{"compound": "Sr2Au4Zn3Al", "space_group": "P-4m2, No. 115", "method": "r²SCAN", "density of states at the Fermi level with spin-orbit coupling [per eV per atom]": 0.42}
{"compound": "BaInSb", "space_group": "Pnma, No. 62", "method": "r2SCAN+rVV10", "bulk modulus [GPa]": 33}
{"compound": "Rb3NdV2O8", "space_group": "P-3m1, No. 164", "method": "r2SCAN shifted to the HSE06 gap", "remark": "4f levels left out", "direct absorption edge (α = 1 μm⁻¹) [eV]": 5.06, "calculated optical absorption onset relative to Eg [eV]": 0.09, "direct absorption edge (α = 10 μm⁻¹) [eV]": 5.36, "coefficient of direct absorption for 589 nm light [per μm]": 0.00, "ideal PCE at 0.5 μm absorber thickness (direct transitions only) [%]": 0.0}
{"compound": "Ga2AlCrSe6", "space_group": "C2/c, No. 15", "method": "HSE", "calculated minimum direct energy gap [eV]": 1.58}
{"compound": "Ba2AlSbTe5", "space_group": "Pnma, No. 62", "method": "r2SCAN+rVV10", "5s-projected electron count per Te site in the occupied bands": 1.8, "VBM-referenced center of mass of the occupied Te 5s partial DOS [eV]": -10.15, "5p-projected electron count per Te site in the occupied bands": 4.8, "VBM-referenced center of mass of the occupied Te 5p partial DOS [eV]": -1.58}
{"compound": "CaAg3Ge2", "space_group": "Immm, No. 71", "method": "r²SCAN", "Re εr at 633 nm wavelength": 1.2, "imaginary part of the dielectric function at 633 nm": 13}
{"compound": "CeBiO2Cl2", "space_group": "P4mm, No. 99", "method": "r2SCAN+U", "valence band edge splitting ΔEv between spin channels [eV]": 2.25, "CBM offset between the two spin channels [eV]": 0.00}
{"compound": "FrGeF5", "space_group": "Imma, No. 74", "method": "r²SCAN", "E_above_hull [meV per atom]": 0.0, "mass per unit volume [g cm⁻³]": 4.84, "formation energy with SOC [eV atom⁻¹]": -2.827}